Computed values

Hf on Zr's site next to Si on Zr's site in monoclinic ZrO2 in P21/c (charge -1, spin 1/2, about C1 symmetry, nucleus: Zr with 7 O at 2.03 to 2.31 Å, 2.93 Å from the atom with the most spin) was studied in hybrid DFT (HSE06) (remark: the isotropic part is numerically unsure by about 3 MHz; the isotropic part lacks core polarization), where its isotropic ⁹¹Zr hyperfine coupling a equals -5.34 MHz.
A vacancy of O next to interstitial H in ZrSiO4 in I41/amd (charge 0, spin 1/2, about Cs symmetry, nucleus: Zr with 7 O at 2.09 to 2.30 Å and 1 H at 2.36 Å, 3.76 Å from the atom with the most spin) was studied in DD-PBE0 on HSE06 geometries (remark: hardly checked against measurements for such a metal; this charge is never the stable one; much of the isotropic part may be the PAW potential's error; the isotropic part is numerically unsure by about 3 MHz; the orbital term is left out, and may be large; the isotropic part lacks core polarization), where its isotropic ⁹¹Zr hyperfine coupling a equals 17.2 MHz.
A nearest-neighbor Sr(Hf)–C(O) pair in ZrHfO4 in Pc, #7 (polar orthorhombic phase, Hf and Zr in alternate (001) planes, charge +1, spin 1/2, on the O site with 2 Hf and 2 Zr at a mean 2.19 Å, about C1 symmetry, nucleus: Zr with 6 O at 2.03 to 2.31 Å and 1 C at 2.28 Å, 2.28 Å from the atom with the most spin) was studied in DD-PBE0 on HSE06 geometries (remark: this charge is never the stable one; the isotropic part is numerically unsure by about 3 MHz; the isotropic part lacks core polarization), where its isotropic ⁹¹Zr hyperfine coupling a equals -19.6 MHz.
A nearest-neighbor Zr(Hf)–Al(Hf) pair in monoclinic HfO2 in P2_1/c, #14 (charge 0, spin 1/2, about C1 symmetry, nucleus: Zr with 7 O at 2.05 to 2.42 Å, part of the defect, 4.75 Å from the atom with the most spin) was studied in hybrid DFT (HSE06) (remark: a lower, rearranged state exists; the isotropic part is numerically unsure by about 3 MHz; the isotropic part lacks core polarization), where its isotropic ⁹¹Zr hyperfine coupling a equals 0.05 MHz.